ωB97X run on Ca2MgO3 (P-3m1) finished: atomic volume = 12.5 Å^3/atom
GGA-PBEsol run on Mg4HgS2Te3 (No. 160) finished: atomic volume = 29.0 Å^3/atom